Computed values

According to r2SCAN, a Ga atom (bonded to 4 O; 3.32 Å from the defect) at an O vacancy (charge 0; the missing O was bonded to 2 In and 1 Ga; nearest metals Ga at 1.2 Å, In at 1.8 Å, In at 2.6 Å, Ga at 3.3 Å and Zn at 3.6 Å) in InGaZnO4 (amorphous, low density, 5.53 g/cm³) (remark: such values missed their lab check; a learned potential made the glass) has a ⁷¹Ga quadrupole coupling C_Q (eQV_zz/h) of 11.8 MHz and a quadrupolar asymmetry parameter η_Q of 0.21.